Computed values

uncovered (110) face of tungsten, surface W atom (bonded to 10 W, and to O, C and Mo of the adsorbate; 0.1 Å above the adsorbate-free surface's top heavy atom) beside the adsorbed product of the step Mo(CO)6 → Mo(CO)5* + CO*, at a coverage of 0.88/nm²
functional: r2SCAN+rVV10
remark: the product may have lower forms
shortest bond length W-W: 2.69 Å
longest bond length W-W: 3.23 Å
bond length W-O (to the adsorbate): 2.32 Å
bond length W-C (to the adsorbate): 2.37 Å
bond length W-Mo (to the adsorbate): 3.37 Å